{"compound": "Zn0.75Mg0.25S0.125Se0.875/Hg0.6875Zn0.3125S0.75Se0.25 heterojunction, coherently strained to (001)-oriented Zn0.75Cd0.25Se", "method": "HSE06 + SOC", "electron barrier from the first layer into the second [eV]": -1.392, "hole barrier from the first layer into the second [eV]": -0.267, "calculated first layer's gap [eV]": 2.526, "calculated second layer's gap [eV]": 0.868}
{"compound": "AlxGa1−xAs (x = 0.875)/GaAs1−xSbx (x = 0.1875) heterojunction, coherently strained to (110)-oriented GaAs", "method": "HSE06 + SOC", "electron barrier from the first layer into the second [eV]": -0.101, "hole barrier from the first layer into the second [eV]": -0.818, "calculated first layer's gap [eV]": 1.961, "calculated second layer's gap [eV]": 1.042}
{"compound": "InxAl1−xAs (x = 0.9375)/InAs1−xPx (x = 0.1875) heterojunction, coherently strained to (110)-oriented InAs0.8125P0.1875", "method": "HSE06 + SOC", "electron barrier from the first layer into the second [eV]": -0.003, "hole barrier from the first layer into the second [eV]": 0.047, "calculated first layer's gap [eV]": 0.440, "calculated second layer's gap [eV]": 0.484}
{"compound": "ZnSe/MgS0.8125Se0.1875 on ZnSe(001)", "method": "HSE06 + SOC", "electron barrier from the first layer into the second [eV]": 0.474, "hole barrier from the first layer into the second [eV]": 1.306, "calculated first layer's gap [eV]": 2.323, "calculated second layer's gap [eV]": 4.103}
{"compound": "GaAs1−xSbx (x = 0.6875)/InxAl1−xAs (x = 0.625) heterojunction, coherently strained to (001)-oriented InP", "method": "HSE06 + SOC", "electron barrier from the first layer into the second [eV]": -0.235, "hole barrier from the first layer into the second [eV]": 0.732, "calculated first layer's gap [eV]": 0.652, "calculated second layer's gap [eV]": 1.149}
{"compound": "GaAs1−xSbx (x = 0.375)/In0.5625Al0.125Ga0.3125As0.875Sb0.125 heterojunction, coherently strained to (001)-oriented GaAs0.625Sb0.375", "method": "HSE06 + SOC", "electron barrier from the first layer into the second [eV]": -0.299, "hole barrier from the first layer into the second [eV]": 0.186, "calculated first layer's gap [eV]": 0.766, "calculated second layer's gap [eV]": 0.653}
{"compound": "Al0.4375Ga0.5625P0.5Sb0.5/Al0.25Ga0.75As0.75Sb0.25 heterojunction, coherently strained to (001)-oriented GaAs", "method": "HSE06 + SOC", "electron barrier from the first layer into the second [eV]": 0.021, "hole barrier from the first layer into the second [eV]": -0.065, "calculated first layer's gap [eV]": 1.309, "calculated second layer's gap [eV]": 1.266}
{"compound": "InxAl1−xAs (x = 0.3125)/InxGa1−xAs (x = 0.3125) heterojunction, coherently strained to (001)-oriented InP", "method": "HSE06 + SOC", "electron barrier from the first layer into the second [eV]": -0.764, "hole barrier from the first layer into the second [eV]": -0.356, "calculated first layer's gap [eV]": 1.709, "calculated second layer's gap [eV]": 0.589}
{"compound": "CaZrxSn1−xO3 (x = 0.25)/KTaO3 heterojunction, coherently strained to (001)-oriented KTaO3", "method": "a dielectric-dependent hybrid + SOC", "remark": "this method failed a lab check: barrier for electrons", "electron barrier from the first layer into the second [eV]": -1.344}
{"compound": "MgS1−xTex (x = 0.375)/MgSe heterojunction, coherently strained to (001)-oriented InP", "method": "HSE06 + SOC", "electron barrier from the first layer into the second [eV]": -0.188, "hole barrier from the first layer into the second [eV]": 0.980, "calculated first layer's gap [eV]": 2.732, "calculated second layer's gap [eV]": 3.524}
{"compound": "AlAs/AlAs1−xPx (x = 0.1875) heterojunction, coherently strained to (001)-oriented GaAs", "method": "HSE06 + SOC", "electron barrier from the first layer into the second [eV]": -0.090, "hole barrier from the first layer into the second [eV]": 0.078, "calculated first layer's gap [eV]": 1.971, "calculated second layer's gap [eV]": 1.959}
{"compound": "Al0.4375Ga0.5625As0.4375P0.5625/In0.125Al0.625Ga0.25As0.125P0.875 heterojunction, coherently strained to (110)-oriented GaAs", "method": "HSE06 + SOC", "electron barrier from the first layer into the second [eV]": -0.175, "hole barrier from the first layer into the second [eV]": 0.252, "calculated first layer's gap [eV]": 1.958, "calculated second layer's gap [eV]": 2.035}
{"compound": "MgSe1−xTex (x = 0.0625)/CdxMg1−xS (x = 0.75) heterojunction, coherently strained to (001)-oriented InP", "method": "HSE06 + SOC", "electron barrier from the first layer into the second [eV]": -0.909, "hole barrier from the first layer into the second [eV]": 0.261, "calculated first layer's gap [eV]": 3.183, "calculated second layer's gap [eV]": 2.536}
{"compound": "InxGa1−xAs (x = 0.9375)/InP heterojunction, coherently strained to (001)-oriented InP", "method": "HSE06 + SOC", "electron barrier from the first layer into the second [eV]": 0.468, "hole barrier from the first layer into the second [eV]": 0.570, "calculated first layer's gap [eV]": 0.346, "calculated second layer's gap [eV]": 1.384}
{"compound": "AlxGa1−xSb (x = 0.625)/InAs heterojunction, coherently strained to (001)-oriented InAs0.875P0.125", "method": "HSE06 + SOC", "electron barrier from the first layer into the second [eV]": -1.341, "hole barrier from the first layer into the second [eV]": 0.404, "calculated first layer's gap [eV]": 1.240, "calculated second layer's gap [eV]": 0.303}
{"compound": "SrSnO3/SrZrxSn1−xO3 (x = 0.5) heterojunction, coherently strained to (001)-oriented SrSnO3", "method": "a dielectric-dependent hybrid + SOC", "remark": "this method failed a lab check: barrier for electrons", "electron barrier from the first layer into the second [eV]": 2.484}
{"compound": "HgxMg1−xTe (x = 0.6875)/Hg0.5Cd0.125Mg0.375Te heterojunction, coherently strained to (001)-oriented CdTe", "method": "HSE06 + SOC", "electron barrier from the first layer into the second [eV]": 0.310, "hole barrier from the first layer into the second [eV]": 0.133, "calculated first layer's gap [eV]": 0.524, "calculated second layer's gap [eV]": 0.968}
{"compound": "AlAs/AlxGa1−xAs (x = 0.5625) heterojunction, coherently strained to (001)-oriented GaAs", "method": "HSE06 + SOC", "electron barrier from the first layer into the second [eV]": 0.243, "hole barrier from the first layer into the second [eV]": -0.258, "calculated first layer's gap [eV]": 1.971, "calculated second layer's gap [eV]": 1.956}
{"compound": "AlxGa1−xAs (x = 0.5)/AlxGa1−xAs (x = 0.875) heterojunction, coherently strained to (001)-oriented GaAs", "method": "HSE06 + SOC", "electron barrier from the first layer into the second [eV]": -0.211, "hole barrier from the first layer into the second [eV]": 0.220, "calculated first layer's gap [eV]": 1.956, "calculated second layer's gap [eV]": 1.965}
{"compound": "GaAs1−xPx (x = 0.125)/AlxGa1−xAs (x = 0.4375) heterojunction, coherently strained to (001)-oriented GaAs", "method": "HSE06 + SOC", "electron barrier from the first layer into the second [eV]": 0.294, "hole barrier from the first layer into the second [eV]": 0.220, "calculated first layer's gap [eV]": 1.401, "calculated second layer's gap [eV]": 1.916}
{"compound": "InxAl1−xP (x = 0.125)/InxAl1−xAs (x = 0.0625) heterojunction, coherently strained to (001)-oriented GaAs", "method": "HSE06 + SOC", "electron barrier from the first layer into the second [eV]": 0.338, "hole barrier from the first layer into the second [eV]": -0.364, "calculated first layer's gap [eV]": 1.949, "calculated second layer's gap [eV]": 1.923}
{"compound": "In0.25Al0.75As0.75Sb0.25/In0.25Al0.625Ga0.125As on InP(001)", "method": "HSE06 + SOC", "electron barrier from the first layer into the second [eV]": -0.184, "hole barrier from the first layer into the second [eV]": 0.172, "calculated first layer's gap [eV]": 1.589, "calculated second layer's gap [eV]": 1.577}
{"compound": "Cd0.5625Mg0.4375S0.875Te0.125/CdS heterojunction, coherently strained to (001)-oriented CdS", "method": "HSE06 + SOC", "electron barrier from the first layer into the second [eV]": -0.512, "hole barrier from the first layer into the second [eV]": 0.285, "calculated first layer's gap [eV]": 2.336, "calculated second layer's gap [eV]": 2.109}
{"compound": "AlAs0.625Sb0.375/In0.3125Al0.6875As0.9375Sb0.0625 on InP(001)", "method": "HSE06 + SOC", "electron barrier from the first layer into the second [eV]": -0.102, "hole barrier from the first layer into the second [eV]": 0.163, "calculated first layer's gap [eV]": 1.523, "calculated second layer's gap [eV]": 1.584}
{"compound": "GaSb/AlxGa1−xSb (x = 0.25) heterojunction, coherently strained to (001)-oriented GaSb", "method": "HSE06 + SOC", "electron barrier from the first layer into the second [eV]": 0.178, "hole barrier from the first layer into the second [eV]": 0.112, "calculated first layer's gap [eV]": 0.589, "calculated second layer's gap [eV]": 0.880}
{"compound": "BaxSr1−xZrO3 (x = 0.5)/SrxPb1−xZrO3 (x = 0.5) heterojunction, coherently strained to (001)-oriented PbHfO3", "method": "a dielectric-dependent hybrid + SOC", "remark": "this method failed a lab check: barrier for electrons", "electron barrier from the first layer into the second [eV]": 0.038}
{"compound": "Si0.15625Ge0.84375/Si0.75Ge0.25 on Si(110)", "method": "HSE06 + SOC", "electron barrier from the first layer into the second [eV]": -0.077, "hole barrier from the first layer into the second [eV]": 0.622, "calculated first layer's gap [eV]": 0.362, "calculated second layer's gap [eV]": 0.907}
{"compound": "AlxGa1−xSb (x = 0.1875)/GaAs1−xSbx (x = 0.9375) heterojunction, coherently strained to (001)-oriented GaSb", "method": "HSE06 + SOC", "electron barrier from the first layer into the second [eV]": -0.226, "hole barrier from the first layer into the second [eV]": -0.074, "calculated first layer's gap [eV]": 0.800, "calculated second layer's gap [eV]": 0.500}
{"compound": "InAs0.5625P0.4375/In0.8125Al0.1875As on In0.875Ga0.125As(001)", "method": "HSE06 + SOC", "electron barrier from the first layer into the second [eV]": 0.044, "hole barrier from the first layer into the second [eV]": -0.061, "calculated first layer's gap [eV]": 0.695, "calculated second layer's gap [eV]": 0.679}
{"compound": "GaP/AlxGa1−xP (x = 0.5) heterojunction, coherently strained to (110)-oriented GaP", "method": "HSE06 + SOC", "electron barrier from the first layer into the second [eV]": -0.309, "hole barrier from the first layer into the second [eV]": 0.291, "calculated first layer's gap [eV]": 2.218, "calculated second layer's gap [eV]": 2.200}
{"compound": "SrxCa1−xHfO3 (x = 0.5)/KTaO3 heterojunction, coherently strained to (001)-oriented KTaO3", "method": "a dielectric-dependent hybrid + SOC", "remark": "this method failed a lab check: barrier for electrons", "electron barrier from the first layer into the second [eV]": -2.454}
{"compound": "CdS/In0.4375Al0.375Ga0.1875As heterojunction, coherently strained to (110)-oriented MgS0.5Se0.5", "method": "HSE06 + SOC", "remark": "this method failed a lab check: barrier for electrons", "electron barrier from the first layer into the second [eV]": 0.484}